crystal	symmetry	functional	ΔHf [eV per atom]
orthorhombic La2NiGaSe5	Cmc2_1, orthorhombic	r2SCAN meta-GGA	-1.46
orthorhombic ScMgGa4	Immm, orthorhombic	r2SCAN meta-GGA	-0.37
Sc4SbN3	P63/mmc	r2SCAN meta-GGA	-1.79
tetragonal CaRh2Ga2	P4/nmm, tetragonal	r2SCAN meta-GGA	-0.76